Simulation summary

Calculations on NaSr2InI2Br4 in P1 with hybrid DFT (HSE06) (remark: doubtful: it includes the strain energy of another functional's geometry) yield an energy of mixing from NaSr2InBr6 and NaSr2InI6 in the R3 structure of 5.678 meV/atom.